{"formula": "monoclinic NaLi2Nb3O6", "sg": "Cm", "xc": "DFT (r2SCAN)", "atomic volume [Å³ per atom]": 10.2}
{"formula": "monoclinic Sn2Si2CGe3", "sg": "Cm", "xc": "DFT (PBEsol)", "atomic volume [Å³ per atom]": 21.3}